Calculated properties

Cu2GeS3 [No. 44], cadmium at the copper position, 1 out of 10 by SCAN+rVV10 (remark: doubtful: it includes the strain energy of another functional's geometry) -> substitution energy 0.08 eV
K3AgH4 [No. 44] by WC -> ΔE_f -0.12 eV atom⁻¹
tetragonal scheelite BiVO4 [No. 88], (101)-oriented surface, 9.3 Å thick film by HISS -> ionization energy 7.43 eV
Co2Pd2Ni3 [Imm2] by DFT (LDA) -> magnetic moment 0.88 μ_B/atom
Na2ZnSn2S6 [No. 43], mercury at the sodium position, 1 out of 8 by hybrid DFT (HSE06) -> theoretical largest E_g near the Fermi energy 1.400 eV, theoretical E_LUMO − E_HOMO 0.633 eV, net spin magnetic moment per cell 1 μ_B, largest local spin magnetic moment μ_spin 0.340 μ_B [experiment: undoped Na2ZnSn2S6 (orthorhombic, Fdd2): band gap 2.71 eV]
CuAlF6 [R-3], (11-20) surface, 9.7 Å film by hybrid DFT (HSE06) -> ionization energy 11.49 eV
SrCaNI [No. 187], bromine at the iodine position (next to 6 Ca), 1 out of 8 by MS2 (remark: doubtful: it includes the strain energy of another functional's geometry) -> substitution energy -0.74 eV
Zn2SnAs3 [Cc] by DFT (r2SCAN) -> minimum interatomic distance 2.440 angstrom